First-principles data

Calculations on the V_{O}–V_{Hf} center in monoclinic HfO2 [P21/c] with PBE0 (remark: v_Hf(-4) may not be converged) yield a binding energy E_b ((V_{Hf}-V_{O})^2- formed from V_{Hf}^4- + V_{O}^2+, > 0 is attractive) of 3.45 eV and a binding energy E_b ((V_{Hf}-V_{O})^3- formed from V_{Hf}^4- + V_{O}^+, > 0 is attractive) of 1.93 eV.